Computed values

[r2SCAN] K3CdF6 [P-1]: E_f = -2.53 eV/atom
[r2SCAN] Pd-In-Bi compound Pd₈In₂Bi [P4/mmm, no. 123]: E_f = -0.43 eV/atom
[r2SCAN] BaAg₂BS₄ [I4̄2m, no. 121]: E_f = -0.86 eV/atom
[r2SCAN] Ti-Sn compound Ti₁₃Sn₃ [Amm2, no. 38]: E_f = -0.23 eV/atom
[r2SCAN] ScPd3Au3 [R-3]: E_f = -0.50 eV/atom
[r2SCAN] Y5GeSi2 [I4/mcm]: E_f = -0.77 eV/atom
[r2SCAN] Nb-Mn-Al compound Nb₃Mn₄Al [P4/mmm, no. 123]: E_f = -0.04 eV/atom
[r2SCAN] BaYb(CN₂)Cl₂ [Cm, no. 8]: E_f = -1.73 eV/atom
[r2SCAN] Sc2ZnIn [P4/mmm]: E_f = -0.45 eV/atom
[r2SCAN] Hf₃Ti₃CoTe₂ (hafnium titanium cobalt telluride) [P6̄2m, no. 189]: E_f = -0.46 eV/atom
[r2SCAN+rVV10] Fr₂Au₂P₂Se₆ [C2/m, no. 12]: E_f = -0.57 eV/atom
[r2SCAN] Gd-Tl compound Gd₂Tl [P6₃/mmc, no. 194]: E_f = -0.39 eV/atom
[r2SCAN] Ba-Zn-Sn compound BaZn₃Sn₃ [R3̄m, no. 166]: E_f = -0.22 eV/atom
[r2SCAN] La-Fe-Al compound La₆FeAl₂ [P6̄2m, no. 189]: E_f = -0.14 eV/atom
[r2SCAN] BaPdInGe₂ (barium palladium indium germanide) [I4mm, no. 107]: E_f = -0.57 eV/atom
[r2SCAN] Li₄IrCuGe₂ (lithium iridium copper germanide) [P4̄m2, no. 115]: E_f = -0.39 eV/atom
[r2SCAN+rVV10] OsOI2Cl [C2/m]: E_f = -0.46 eV/atom
[r2SCAN+rVV10] NaLiSr₂Br₆ (sodium lithium strontium bromide) [R3, no. 146]: E_f = -2.12 eV/atom
[r2SCAN] Hf-Zr-Fe-Ru compound HfZrFeRu [F4̄3m, no. 216]: E_f = -0.41 eV/atom
[r2SCAN+U] MgVP₂O₇ [P2₁/c, no. 14]: E_f = -2.67 eV/atom
[r2SCAN+rVV10] C₁₄H₁₂CdN₄OS₂ [C2/c, no. 15]: E_f = -0.07 eV/atom
[r2SCAN] SrRuGe₃ (strontium ruthenium germanide) [I4mm, no. 107]: E_f = -0.42 eV/atom
[r2SCAN] Rh-Ag-Sn compound Rh₂AgSn [Fm3̄m, no. 225]: E_f = -0.25 eV/atom
[r2SCAN] Nb3Cr8Al [P3m1]: E_f = 0.13 eV/atom
[r2SCAN+rVV10] C₈H₃ClN₃OS₄ [Pna2₁, no. 33]: E_f = 0.08 eV/atom
[r2SCAN+rVV10] AlSb₃Se₆ [P2₁/m, no. 11]: E_f = -0.37 eV/atom
[r2SCAN] BaCuTeO6 [P312]: E_f = -1.41 eV/atom
[r2SCAN] Cs₄UO₂(CO₃)₃ [C2/c, no. 15]: E_f = -2.21 eV/atom
[r2SCAN+rVV10] NH₄BeCl₃ [P1, no. 1]: E_f = -1.04 eV/atom
[r2SCAN] Ta-V-Cr-Ru compound TaVCrRu [P4mm, no. 99]: E_f = -0.24 eV/atom
[r2SCAN] SrPtIn5 [P4/mmm]: E_f = -0.50 eV/atom
[r2SCAN+rVV10] CsAmSe₂ (cesium americium selenide) [P6₃/mmc, no. 194]: E_f = -1.77 eV/atom